Compound, Case, Functional, ΔPE at 8.67 fs [eV], ΔPE at 19.17 fs [eV], ΔPE at 29.67 fs [eV], ΔPE at 43.17 fs [eV], ΔPE at 59.67 fs [eV], ΔPE at 79.17 fs [eV]
"Si(100)-(2×1), with one OH and one H on each dimer, and every OH on the same side of the row", "recoil ejection of Si(OH) from the surface, Si(OH) group with 3 Si–Si bonds to the solid and its Si at 2.04 Å below the outermost atom, launched as a whole with 8.674 eV along the outward normal, 1.18 nm² surface cell, T = 0 K, single trajectory", r2SCAN molecular dynamics, 0.99, 3.08, 4.66, 5.52, 5.69, 6.18